Q: What does r2SCAN give for an In atom (neighbours O at 2.06, 2.08, 2.10, 2.10 and 2.20 Å; nearest metal Ga at 3.15 Å) in amorphous form of InGaZnO₄ (defect-free, melt-quenched sample 5) (remark: not checked against measurements; a learned potential made the glass)?
A: The initial-state In 1s binding-energy shift (relative to its element's mean in the defect-free film) is -0.15 eV.